Calculated properties

orthorhombic PtSrH4 in Immm, no. 71 was studied in PBEsol, where its change of the mean refractive index with pressure equals 25.31 10⁻³ per GPa, its largest stress-optic coefficient equals 43.25 per TPa and its largest acousto-optic figure of merit for longitudinal sound equals 112.92 10⁻¹⁵ s³/kg.
CsCaI3 in Pm-3m was studied in r²SCAN, where its change of the mean refractive index with pressure equals 33.52 10⁻³ per GPa, its largest stress-optic coefficient equals 5.32 per TPa and its largest acousto-optic figure of merit for longitudinal sound equals 20.5 10⁻¹⁵ s³/kg.
Within r²SCAN+rVV10, monoclinic Ba2NHI2 in P2_1/c, no. 14 is found to have a change of the mean refractive index with pressure of 28.47 10⁻³ per GPa, a largest acousto-optic figure of merit for longitudinal sound of 32.9 10⁻¹⁵ s³/kg and a largest Brillouin figure n⁷p²/ρv of 435.4 10⁻⁹ m² s/kg.
CsGeH3 in R3m was studied in r²SCAN, where its change of the mean refractive index with pressure equals 101.52 10⁻³ per GPa, its largest stress-optic coefficient equals 26.59 per TPa, its largest acousto-optic figure of merit for longitudinal sound equals 219.77 10⁻¹⁵ s³/kg and its largest Brillouin figure n⁷p²/ρv equals 1557.1 10⁻⁹ m² s/kg.
Within r²SCAN+rVV10, tetragonal BiOCl in P4/nmm, no. 129 is found to have a change of the mean refractive index with pressure of 19.40 10⁻³ per GPa, a largest stress-optic coefficient of 32.18 per TPa and a largest acousto-optic figure of merit for longitudinal sound of 139 10⁻¹⁵ s³/kg.
Within r²SCAN, monoclinic CsSeO2F in Cm, no. 8 is found to have a change of the mean refractive index with pressure of 35.91 10⁻³ per GPa, a largest stress-optic coefficient of 20.5 per TPa and a largest acousto-optic figure of merit for longitudinal sound of 45.13 10⁻¹⁵ s³/kg.
rhombohedral Tl2BH4Cl in R3m, no. 160 was studied in r²SCAN+rVV10, where its change of the mean refractive index with pressure equals 48.41 10⁻³ per GPa, its largest stress-optic coefficient equals 142.06 per TPa, its largest acousto-optic figure of merit for longitudinal sound equals 162.4 10⁻¹⁵ s³/kg and its largest Brillouin figure n⁷p²/ρv equals 1346.9 10⁻⁹ m² s/kg.
Within r²SCAN+rVV10, orthorhombic K2SiP2 in Ibam, no. 72 is found to have a change of the mean refractive index with pressure of 11.93 10⁻³ per GPa, a largest stress-optic coefficient of 28.5 per TPa, a largest acousto-optic figure of merit for longitudinal sound of 17.96 10⁻¹⁵ s³/kg and a largest Brillouin figure n⁷p²/ρv of 976.4 10⁻⁹ m² s/kg.
Within r²SCAN, cubic perovskite CsCaBr3 in Pm-3m is found to have a change of the mean refractive index with pressure of 21.26 10⁻³ per GPa, a largest stress-optic coefficient of 3.09 per TPa and a largest acousto-optic figure of merit for longitudinal sound of 9.20 10⁻¹⁵ s³/kg.
orthorhombic AgKI2 in Cmc2_1, no. 36 was studied in r²SCAN+rVV10, where its change of the mean refractive index with pressure equals 44.78 10⁻³ per GPa, its largest stress-optic coefficient equals 42.39 per TPa, its largest acousto-optic figure of merit for longitudinal sound equals 76.2 10⁻¹⁵ s³/kg and its largest Brillouin figure n⁷p²/ρv equals 801 10⁻⁹ m² s/kg.
BiPO4 in I41/amd was studied in r²SCAN, where its change of the mean refractive index with pressure equals -0.25 10⁻³ per GPa, its largest stress-optic coefficient equals 52.85 per TPa, its largest acousto-optic figure of merit for longitudinal sound equals 1.67 10⁻¹⁵ s³/kg and its largest Brillouin figure n⁷p²/ρv equals 65.9 10⁻⁹ m² s/kg.
tetragonal MoAgCsS4 in I-4, no. 82 was studied in r²SCAN+rVV10, where its change of the mean refractive index with pressure equals 91.74 10⁻³ per GPa, its largest stress-optic coefficient equals 140.55 per TPa, its largest acousto-optic figure of merit for longitudinal sound equals 449.4 10⁻¹⁵ s³/kg and its largest Brillouin figure n⁷p²/ρv equals 3265.9 10⁻⁹ m² s/kg.
triclinic SrBa5C12O12N12 in P-1, no. 2 was studied in r²SCAN+rVV10, where its change of the mean refractive index with pressure equals 13.48 10⁻³ per GPa, its largest stress-optic coefficient equals 29.7 per TPa, its largest acousto-optic figure of merit for longitudinal sound equals 10.2 10⁻¹⁵ s³/kg and its largest Brillouin figure n⁷p²/ρv equals 297.9 10⁻⁹ m² s/kg.
Within r²SCAN+rVV10, LiSrP in P63/mmc is found to have a change of the mean refractive index with pressure of 3.66 10⁻³ per GPa, a largest stress-optic coefficient of 7.81 per TPa, a largest acousto-optic figure of merit for longitudinal sound of 2.23 10⁻¹⁵ s³/kg and a largest Brillouin figure n⁷p²/ρv of 142 10⁻⁹ m² s/kg.
Within r²SCAN+rVV10, beta-VO5P is found to have a change of the mean refractive index with pressure of 18.32 10⁻³ per GPa, a largest stress-optic coefficient of 11.52 per TPa, a largest acousto-optic figure of merit for longitudinal sound of 30 10⁻¹⁵ s³/kg and a largest Brillouin figure n⁷p²/ρv of 1094.7 10⁻⁹ m² s/kg.
monoclinic Sn2Cs2BrCl5 in P2_1/c, no. 14 was studied in r²SCAN+rVV10, where its change of the mean refractive index with pressure equals 93.36 10⁻³ per GPa, its largest stress-optic coefficient equals 150.3 per TPa, its largest acousto-optic figure of merit for longitudinal sound equals 758.72 10⁻¹⁵ s³/kg and its largest Brillouin figure n⁷p²/ρv equals 2849.6 10⁻⁹ m² s/kg.
Within r²SCAN+rVV10, orthorhombic Ge2S5H2 in Fdd2, no. 43 is found to have a change of the mean refractive index with pressure of 55.50 10⁻³ per GPa, a largest stress-optic coefficient of 30.25 per TPa, a largest acousto-optic figure of merit for longitudinal sound of 73.7 10⁻¹⁵ s³/kg and a largest Brillouin figure n⁷p²/ρv of 1426.6 10⁻⁹ m² s/kg.
Within r²SCAN+rVV10, BaScBr5 in C2/c is found to have a change of the mean refractive index with pressure of 57.64 10⁻³ per GPa, a largest stress-optic coefficient of 25.05 per TPa, a largest acousto-optic figure of merit for longitudinal sound of 108.3 10⁻¹⁵ s³/kg and a largest Brillouin figure n⁷p²/ρv of 858.8 10⁻⁹ m² s/kg.
tetragonal InNaTe2 in I-42d, no. 122 was studied in r²SCAN+rVV10, where its change of the mean refractive index with pressure equals 44.12 10⁻³ per GPa, its largest acousto-optic figure of merit for longitudinal sound equals 71.61 10⁻¹⁵ s³/kg and its largest Brillouin figure n⁷p²/ρv equals 676.6 10⁻⁹ m² s/kg.
Within r²SCAN+rVV10, tetragonal Bi2LaO4I in P4/mmm, no. 123 is found to have a change of the mean refractive index with pressure of 9.77 10⁻³ per GPa, a largest stress-optic coefficient of 22.67 per TPa, a largest acousto-optic figure of merit for longitudinal sound of 27.03 10⁻¹⁵ s³/kg and a largest Brillouin figure n⁷p²/ρv of 696 10⁻⁹ m² s/kg.
Within r²SCAN+rVV10, CaSn2Br6 in P-31m is found to have a change of the mean refractive index with pressure of 28.78 10⁻³ per GPa, a largest stress-optic coefficient of 67.75 per TPa, a largest acousto-optic figure of merit for longitudinal sound of 53.55 10⁻¹⁵ s³/kg and a largest Brillouin figure n⁷p²/ρv of 1193 10⁻⁹ m² s/kg.
Within r²SCAN+rVV10, orthorhombic CuRbO in Cmcm, no. 63 is found to have a change of the mean refractive index with pressure of 28.00 10⁻³ per GPa, a largest stress-optic coefficient of 60.52 per TPa and a largest acousto-optic figure of merit for longitudinal sound of 202.1 10⁻¹⁵ s³/kg.
Within r²SCAN+rVV10, orthorhombic SrBr2 in Pnma, no. 62 is found to have a change of the mean refractive index with pressure of 24.58 10⁻³ per GPa, a largest stress-optic coefficient of 11.8 per TPa, a largest acousto-optic figure of merit for longitudinal sound of 22.81 10⁻¹⁵ s³/kg and a largest Brillouin figure n⁷p²/ρv of 320.3 10⁻⁹ m² s/kg.
tetragonal BiLiF4 in I4_1/a, no. 88 was studied in r²SCAN+rVV10, where its change of the mean refractive index with pressure equals 2.76 10⁻³ per GPa, its largest stress-optic coefficient equals 12.8 per TPa, its largest acousto-optic figure of merit for longitudinal sound equals 1.43 10⁻¹⁵ s³/kg and its largest Brillouin figure n⁷p²/ρv equals 34.3 10⁻⁹ m² s/kg.